{"compound": "GaAl2As3", "space_group": "C222_1", "method": "DFT-PBEsol", "volume [Å³/atom]": 22.9}
{"compound": "Ge2Sn4Se5Te", "space_group": "P3m1", "method": "N12", "volume [Å³/atom]": 26.5}